Simulation summary

| crystal | case | functional | remark | shortest Al–C bond length [angstrom] | longest Al–C bond [angstrom] | d_min(Al_ads–Si_surf) [angstrom] | d_max(Al–Si_surf) [angstrom] | d_min(Al_ads–Ti_surf) [angstrom] | d_max(Al–Ti_surf) [angstrom] |
|---|---|---|---|---|---|---|---|---|---|
| pristine C54 TiSi2(001) | Al atom (in C2H6Al; bonded to 2 C, and to 2 Si and 2 Ti of the surface) of reacted AlHMe2 (split into C2H6Al (on Si and Ti) and H (on Si and Ti)), θ = 0.64 nm⁻² | r2SCAN+rVV10 | the thin slab distorts; the surface is metastable, as it has a lower form; other products may be lower | 1.99 | 2.00 | 2.44 | 2.47 | 2.95 | 2.97 |